Calculated properties

compound; space group; method; V/N [Å³ per atom]
MgSe2Zn; I-42d, No. 122; r²SCAN; 24.5